When a Ga atom (bonded to 4 O at 1.82 to 1.89 Å) in amorphous InGaZnO4 of low density (4.75 g/cm³) (defect-free, quenched sample 8) is calculated with r2SCAN meta-GGA (remark: such values missed their lab check; a learned potential made the glass), the quadrupole coupling C_Q of ⁷¹Ga is -19.7 MHz and the field-gradient asymmetry η is 0.51.

We ran r2SCAN meta-GGA on a Ga atom (bonded to 5 O; 3.50 Å from the defect) at an O vacancy (charge +2; the missing O was bonded to 3 Ga; nearest metals Ga at 2.3 Å, Ga at 2.4 Å, Ga at 2.7 Å, Ga at 3.0 Å and Ga at 3.3 Å) in non-crystalline Ga₂O₃ (remark: such values missed their lab check; a learned potential made the glass) and found that its quadrupole coupling C_Q of ⁷¹Ga is -16.7 MHz and its field-gradient asymmetry η is 0.17.